DFT results

HSEsol run on KPb2Cl5 [P2_1/c] (remark: it relaxed far from the starting structure) finished: calculated energy band gap = 4.51 eV; vs experimental value: band gap = 4.79 eV (monoclinic)
r2SCAN run on tetragonal zircon BiVO4 finished: calculated energy band gap = 2.86 eV
r2SCAN0 run on spinel FeV2O4 finished: calculated energy band gap = 3.28 eV
BEEF-vdW run on magnetite (Fe3O4) [Fd-3m] finished: calculated energy band gap = 0.00 eV
rVV10 run on RuO2 [P4_2/mnm] finished: calculated energy band gap = 0.00 eV; vs experimental value: band gap = 0 eV (rutile, metallic, no gap)
r2SCAN's gap plus its shift to 300 K, by r2SCAN's harmonic phonons, and in part a learned potential's expansion of a structure that it relaxed and DFT didn't run on Bi12SiO20 [I23], on the r2SCAN structure finished: calculated energy band gap = 2.50 eV; vs experimental value: band gap = 3.25 eV (sillenite, single crystal)
HSE06 run on Mn3Ta2O8 [I4_1/a], geometry: r2SCAN+U finished: calculated energy band gap = 3.85 eV
r2SCAN0 run on karrooite (MgTi2O5) [Cmcm] finished: calculated energy band gap = 5.65 eV; vs experimental value: band gap = 3.6 eV (298 K)